Calculated properties

## In5GaAs2Sb4 (Pm), neutral In vacancy (site 2 of 5), 24-atom cell, from the pure elements
GGA-PBEsol results
formation energy: 0.65 eV

## AgPd₂Ti₂ (P4/mbm), (100) facet, thickness t = 7.4 Å
r²SCAN results
mean distance to the nearest neighbour: 2.640 Å
distance between the film's outermost nuclei: 5.758 Å
shortest distance between two atoms: 2.548 Å

## CoAl5 (P-3m1)
HSE results
density of states within about 0.2 eV of the Fermi level: 0.355 states/eV per atom
spin polarisation near the Fermi level: -12.27 %
largest spin moment on one atom: 1.443 μB

## La2YGaN (P4/mmm), neutral Y vacancy, 30-atom cell
AM05 results
density of states within about 0.4 eV of the Fermi level: 0.573 states/eV per atom

## Ag₄Ni₅ (C2/m)
EAM (force field) results
elastic Debye temperature: 259.6 K

## PSb (P1̄), neutral vacancy on the Sb sublattice, 36-atom host supercell, P-rich regime
PET-OMat-S (machine-learned potential) results
remark: doubtful: it includes the strain energy of another functional's geometry
formation energy: 0.62 eV

## Bi₂Ga₄PSb (P4̄2m)
LDA results
formation energy: -0.04 eV/atom

## AgAu₄Ca₂Ga₃ (P4̄m2), neutral Ga self-interstitial, 30-atom supercell, referenced to the pure elements
optPBE-vdW results
remark: doubtful: it includes the strain energy of another functional's geometry
formation energy: 0.93 eV